Computed values

* Y dopant on the Hf site at the 180° (010) domain wall in orthorhombic Pca2_1 HfO2, with the tetragonal pattern kept and the polar layers in register, at -1% biaxial strain across the polar axis, charge -1, defect at (0, 0, 0) of the non-polar parent's cell, one defect per 53 Å² of wall: HSE06 on r2SCAN+rVV10 geometries (remark: not checked against measurements; uncorrected for its images' field, which can attract the wall) defect energy offset between the two domains, magnitude 0.002 eV